First-principles data

crystal; functional; minimum adsorbate–surface N–Ru distance [angstrom]; minimum adsorbate–surface O–Ru distance [angstrom]; N–O bond length in the adsorbate [angstrom]
NO* on Ru(10-15); rev-vdW-DF2; 1.99; 2.19; 1.41